DFT results

RPBE predicts that a Ge2O≡Si• center near the interface of HfO2/SiO2 with Si0.75Ge0.25(001) coherently strained to Si (0.4 Å into the Si0.75Ge0.25 from interface 4, the lower (001) face of Si0.75Ge0.25 against SiO2, total charge 0, reaction: among the atoms of Si• + H2S, a step that breaks Hf-S and forms Si-S and Hf-H) (remark: one path at one site in one model; a more direct path may be much lower; not checked against measurements) has an energy of the transition state relative to the neutral dangling bond alone and H2S in the gas of 0.74 eV.
r2SCAN predicts that trivalent Si center back-bonded to two Si atoms and one O atom near the interface of Si(001)/SiO2/HfO2 (0.6 Å into the Si from interface 1, the upper (001) face of Si against SiO2, total charge 0, reaction: Si• + H2S → Si-SH + H) (remark: one path at one site in one model; the released atom ends up bonded, not free; more than one step, with one saddle converged; not checked against measurements) has an energy of the transition state relative to the neutral dangling bond alone and H2S in the gas of 1.00 eV.
r2SCAN+rVV10 predicts that Si DB with Si_2O backbonding near the SiO2/Si(001) interface (1.2 Å into the Si from interface 1, total charge 0, reaction: Si• + H2S → Si-SH + H) (remark: one path at one site in one model; the bonds that change differ from those named; the released atom ends up bonded, not free; not checked against measurements) has an energy of the transition state relative to the neutral dangling bond alone and H2S in the gas of 0.01 eV and an energy of the final state relative to the neutral dangling bond alone and H2S in the gas of -1.02 eV.